Calculations on the reaction SiF3CH3* → CH3* + SiF3* on Si-terminated C49-TiSi2(021) (axes a < c < b) with r²SCAN+rVV10//rev-vdW-DF2 (remark: not checked against measurements) yield a reaction energy (each species adsorbed separately) of -0.73 eV.